We ran r²SCAN on LaRh2GeP (space group P4/nmm, No. 129) and found that its interband ε2 at 3 eV is 11 and its interband ε2 at 5 eV is 8.9.
When Ca2RhGe2 (space group C2/m, No. 12) is calculated with r²SCAN, the interband ε2 at 3 eV is 11 and the interband ε2 at 5 eV is 6.3.
When La3Ir4Al7 (space group C2/m, No. 12) is calculated with r²SCAN, the interband ε2 at 3 eV is 13 and the interband ε2 at 5 eV is 8.2.
When MgAg6Zn5 (space group Cmmm, No. 65) is calculated with r²SCAN, the interband ε2 at 0.5 eV is 62, the interband ε2 at 0.75 eV is 14, the interband ε2 at 1 eV is 5.2, the interband ε2 at 1.25 eV is 2.6, the interband ε2 at 1.5 eV is 1.6 and the interband ε2 at 2 eV is 3.3.
We ran r²SCAN on EuRh2 (space group Fd-3m) and found that its interband ε2 at 0.5 eV is 74, its interband ε2 at 0.75 eV is 61, its interband ε2 at 1 eV is 45, its interband ε2 at 1.25 eV is 40, its interband ε2 at 1.5 eV is 38 and its interband ε2 at 2 eV is 24.
We ran r²SCAN on CaZn2Ga (space group Amm2, No. 38) and found that its interband ε2 at 0.5 eV is 49, its interband ε2 at 0.75 eV is 41, its interband ε2 at 1 eV is 35, its interband ε2 at 1.25 eV is 32, its interband ε2 at 1.5 eV is 33 and its interband ε2 at 2 eV is 22.
When Nb4W3Mo4 (space group C2/m, No. 12) is calculated with r²SCAN, the interband ε2 at 3 eV is 20 and the interband ε2 at 5 eV is 24.
We ran r²SCAN on Mg2Ag3Sn (space group P2/m, No. 10) and found that its interband ε2 at 3 eV is 9.7 and its interband ε2 at 5 eV is 2.1.
We ran r2SCAN+U on SrCoO3 (space group R-3m) and found that its interband ε2 at 0.5 eV is 4.6, its interband ε2 at 0.75 eV is 7.7, its interband ε2 at 1 eV is 14, its interband ε2 at 1.25 eV is 22, its interband ε2 at 1.5 eV is 15 and its interband ε2 at 2 eV is 8.8.
When BaCa2Cu (space group Cmcm) is calculated with r²SCAN, the interband ε2 at 3 eV is 3.5 and the interband ε2 at 5 eV is 2.7.
When Zr2Pt2Zn15 (space group R-3m, No. 166) is calculated with r²SCAN, the interband ε2 at 3 eV is 18 and the interband ε2 at 5 eV is 8.3.
We ran r²SCAN on TiV2Al4 (space group I4/mmm) and found that its interband ε2 at 3 eV is 12 and its interband ε2 at 5 eV is 12.
When MgZr3As4 (space group Cmmm) is calculated with r²SCAN, the interband ε2 at 0.5 eV is 16, the interband ε2 at 0.75 eV is 12, the interband ε2 at 1 eV is 9.8, the interband ε2 at 1.25 eV is 9.4, the interband ε2 at 1.5 eV is 12 and the interband ε2 at 2 eV is 15.
When Ti2Pt2In (space group P4/mbm, No. 127) is calculated with r²SCAN, the interband ε2 at 0.5 eV is 28, the interband ε2 at 0.75 eV is 42, the interband ε2 at 1 eV is 44, the interband ε2 at 1.25 eV is 35, the interband ε2 at 1.5 eV is 31 and the interband ε2 at 2 eV is 26.
We ran r²SCAN on Ca4AlSn3 (space group I4/mcm, No. 140) and found that its interband ε2 at 0.5 eV is 1.0, its interband ε2 at 0.75 eV is 2.6, its interband ε2 at 1 eV is 12, its interband ε2 at 1.25 eV is 30, its interband ε2 at 1.5 eV is 21 and its interband ε2 at 2 eV is 19.
When antiperovskite Mn3ZnN (space group Pm-3m, No. 221) is calculated with r²SCAN, the interband ε2 at 3 eV is 11 and the interband ε2 at 5 eV is 8.8.
When LaYSb (space group I4/mmm) is calculated with r2SCAN+rVV10, the interband ε2 at 0.5 eV is 54, the interband ε2 at 0.75 eV is 26, the interband ε2 at 1 eV is 24, the interband ε2 at 1.25 eV is 17, the interband ε2 at 1.5 eV is 13 and the interband ε2 at 2 eV is 12.
When BaCu2Si2 (space group I4/mmm, No. 139) is calculated with r²SCAN, the interband ε2 at 3 eV is 11 and the interband ε2 at 5 eV is 7.1.
We ran r²SCAN on Ni4IrPd3 (space group I4/mmm) and found that its interband ε2 at 3 eV is 12 and its interband ε2 at 5 eV is 5.0.
When half-Heusler LiInGe is calculated with r²SCAN, the interband ε2 at 3 eV is 20 and the interband ε2 at 5 eV is 6.5.
We ran r²SCAN on In7Sn2 (space group P-31m, No. 162) and found that its interband ε2 at 0.5 eV is 130, its interband ε2 at 0.75 eV is 51, its interband ε2 at 1 eV is 31, its interband ε2 at 1.25 eV is 31, its interband ε2 at 1.5 eV is 35 and its interband ε2 at 2 eV is 17.
We ran r²SCAN on YMgNi2Ge2 (space group P-3m1) and found that its interband ε2 at 0.5 eV is 41, its interband ε2 at 0.75 eV is 25, its interband ε2 at 1 eV is 21, its interband ε2 at 1.25 eV is 15, its interband ε2 at 1.5 eV is 12 and its interband ε2 at 2 eV is 10.
When Sc2RhIn8 (space group P4/mmm, No. 123) is calculated with r²SCAN, the interband ε2 at 0.5 eV is 49, the interband ε2 at 0.75 eV is 39, the interband ε2 at 1 eV is 43, the interband ε2 at 1.25 eV is 38, the interband ε2 at 1.5 eV is 36 and the interband ε2 at 2 eV is 29.
We ran r²SCAN on VRh2 (space group Pnma, No. 62) and found that its interband ε2 at 0.5 eV is 85, its interband ε2 at 0.75 eV is 53, its interband ε2 at 1 eV is 44, its interband ε2 at 1.25 eV is 39, its interband ε2 at 1.5 eV is 42 and its interband ε2 at 2 eV is 45.
When Y3Au7Sn3 (space group P63/m) is calculated with r²SCAN, the interband ε2 at 0.5 eV is 88, the interband ε2 at 0.75 eV is 46, the interband ε2 at 1 eV is 27, the interband ε2 at 1.25 eV is 25, the interband ε2 at 1.5 eV is 29 and the interband ε2 at 2 eV is 18.
We ran r²SCAN on Sc2IrPdGa4 (space group Amm2, No. 38) and found that its interband ε2 at 0.5 eV is 59, its interband ε2 at 0.75 eV is 27, its interband ε2 at 1 eV is 23, its interband ε2 at 1.25 eV is 23, its interband ε2 at 1.5 eV is 25 and its interband ε2 at 2 eV is 16.
We ran r²SCAN on CaWB4 (space group P6/mmm, No. 191) and found that its interband ε2 at 3 eV is 12 and its interband ε2 at 5 eV is 9.0.
We ran r²SCAN on Ta2FeNi (space group Amm2, No. 38) and found that its interband ε2 at 3 eV is 25 and its interband ε2 at 5 eV is 16.
When Pt2B (space group Pnma, No. 62) is calculated with r²SCAN, the interband ε2 at 3 eV is 13 and the interband ε2 at 5 eV is 9.5.
When Sc2Au4ZnSn (space group R-3m) is calculated with r²SCAN, the interband ε2 at 0.5 eV is 70, the interband ε2 at 0.75 eV is 53, the interband ε2 at 1 eV is 44, the interband ε2 at 1.25 eV is 35, the interband ε2 at 1.5 eV is 28 and the interband ε2 at 2 eV is 16.
We ran r²SCAN on TiTaB4 (space group P6/mmm) and found that its interband ε2 at 0.5 eV is 36, its interband ε2 at 0.75 eV is 28, its interband ε2 at 1 eV is 25, its interband ε2 at 1.25 eV is 21, its interband ε2 at 1.5 eV is 18 and its interband ε2 at 2 eV is 16.
We ran r²SCAN on Y2MgSn9 (space group P4/mmm, No. 123) and found that its interband ε2 at 0.5 eV is 220, its interband ε2 at 0.75 eV is 132, its interband ε2 at 1 eV is 77, its interband ε2 at 1.25 eV is 59, its interband ε2 at 1.5 eV is 45 and its interband ε2 at 2 eV is 22.